With DD-PBE0 on HSE06 geometries, we obtain for Cu on Si's site in diamond cubic Si in Fd-3m (charge +1, spin 1, about C3v symmetry, nucleus: Si with 3 Si at 2.34 to 2.38 Å and 1 Cu at 2.35 Å, 2.35 Å from the atom with the most spin, mean of 3 alike) (remark: the ground state is unsure) a net spin on the atom (in its Voronoi cell) of 0.217 electrons.